We ran PBEsol ΔSCF on r2SCAN+rVV10 geometries on a surface O atom (bonded to 2 Hf, and to Si of the adsorbate; 0.2 Å below the adsorbate-free surface's top heavy atom; one of 2 alike) beside intact adsorbed Si2Cl6 on clean m-HfO2(001) (adsorbate coverage of 0.95 per nm²) (remark: its lab check passed, but had no case like this; the surface is metastable, as it has a lower form; at best metastable, as a reacted form is lower) and found that its O 1s core ionization energy (relative to the vacuum level of the surface with no adsorbate, calibrated using one experimental peak) is 535.90 eV and its O 1s core-level shift with respect to the substrate line is -0.29 eV.